Calculated properties

| crystal | symmetry | method | result |
|---|---|---|---|
| Zr2Fe2In | Cmmm | r²SCAN | Bader volume averaged over Zr sites 15.8 Å^3; Bader volume averaged over Fe sites 16.8 Å^3; Bader volume averaged over In sites 26.1 Å^3 |
| Ir2Ga | C2/m | r²SCAN | Bader volume averaged over Ir sites 16.1 Å^3; Bader volume averaged over Ga sites 10.4 Å^3 |
| C18H20Cd2N10O12 | P-1 | r2SCAN+rVV10 | Bader volume averaged over Cd sites 15.3 Å^3; Bader volume averaged over C sites 7.4 Å^3; Bader volume averaged over O sites 17.1 Å^3; Bader volume averaged over N sites 13.0 Å^3; Bader volume averaged over H sites 3.9 Å^3 |
| Mn2Te3 | P63/mcm | r²SCAN | Bader volume averaged over Mn sites 13.0 Å^3; Bader volume averaged over Te sites 34.6 Å^3 |
| RaAu2O4 | I41/a | r²SCAN | Bader volume averaged over Ra sites 27.0 Å^3; Bader volume averaged over Au sites 17.4 Å^3; Bader volume averaged over O sites 12.6 Å^3 |
| Tl3HoSb2S6 | C2/m | r2SCAN+rVV10 | Bader volume averaged over Tl sites 29.1 Å^3; Bader volume averaged over Ho sites 15.4 Å^3; Bader volume averaged over Sb sites 20.0 Å^3; Bader volume averaged over S sites 27.2 Å^3 |
| Cs5Cd2Tl11 | Amm2 | r²SCAN | Bader volume averaged over Cs sites 46.4 Å^3; Bader volume averaged over Cd sites 21.9 Å^3; Bader volume averaged over Tl sites 38.9 Å^3 |
| La4AmN5 | I4 | r²SCAN | Bader volume averaged over La sites 20.0 Å^3; Bader volume averaged over Am sites 19.4 Å^3; Bader volume averaged over N sites 16.5 Å^3 |
| Sr2RhIrN2 | Pmmm | r²SCAN | Bader volume averaged over Sr sites 17.4 Å^3; Bader volume averaged over Rh sites 24.3 Å^3; Bader volume averaged over Ir sites 26.3 Å^3; Bader volume averaged over N sites 12.8 Å^3 |
| C4H14ClErO9 | C2/c | r2SCAN+rVV10 | Bader volume averaged over Er sites 12.0 Å^3; Bader volume averaged over H sites 3.2 Å^3; Bader volume averaged over C sites 6.6 Å^3; Bader volume averaged over O sites 16.5 Å^3; Bader volume averaged over Cl sites 32.0 Å^3 |
| monoclinic telluric acid (H6TeO6) | - | r2SCAN+rVV10 | Bader volume averaged over H sites 1.5 Å^3; Bader volume averaged over Te sites 8.4 Å^3; Bader volume averaged over O sites 16.5 Å^3 |
| PbIn2Br6 | R3 | r2SCAN+rVV10 | Bader volume averaged over Pb sites 28.0 Å^3; Bader volume averaged over In sites 23.2 Å^3; Bader volume averaged over Br sites 35.9 Å^3 |
| Ra2MgCl6 | P21/c | r2SCAN+rVV10 | Bader volume averaged over Ra sites 30.2 Å^3; Bader volume averaged over Mg sites 5.2 Å^3; Bader volume averaged over Cl sites 29.3 Å^3 |
| NaAg2IrBr8 | P-1 | r2SCAN+rVV10 | Bader volume averaged over Na sites 9.4 Å^3; Bader volume averaged over Ag sites 18.4 Å^3; Bader volume averaged over Ir sites 16.1 Å^3; Bader volume averaged over Br sites 32.3 Å^3 |
| NbPt3Zn2 | P4/mmm | r²SCAN | Bader volume averaged over Nb sites 12.9 Å^3; Bader volume averaged over Pt sites 18.5 Å^3; Bader volume averaged over Zn sites 10.3 Å^3 |
| V2Ni9Pt | P4/mmm | r²SCAN | Bader volume averaged over V sites 9.0 Å^3; Bader volume averaged over Ni sites 11.0 Å^3; Bader volume averaged over Pt sites 16.6 Å^3 |